Computed values

amorphous InGaZnO$_4$ with a low mass density of 5.53 g cm⁻³, O atom (bonded to 2 In and 1 Ga; 3.90 Å from the defect) at interstitial H (charge -1; as a hydroxyl; nearest metals In at 2.5 Å, In at 2.7 Å, Zn at 2.7 Å, In at 2.7 Å and In at 2.9 Å) / LAK on r2SCAN geometries (remark: such values missed their lab check; a learned potential made the glass; metals trap two of the electrons, and in HSE06 such forms are almost never as stable as charge +1; includes a lasting rearrangement of the glass) / NQCC C_Q for ¹⁷O 4.34 MHz